Calculated properties

Crystal & System & Theory & Remark & Segregation energy from a substitutional site in bulk W (negative if bound) (most stable site) [eV] \\
\hline
Ru at the W Σ3 (111) symmetric tilt GB with [1-10] tilt axis (bcc) & 1 solute atom per 0.70 nm² & RPBE & the same calculation in r2SCAN missed its lab check & -1.40 \\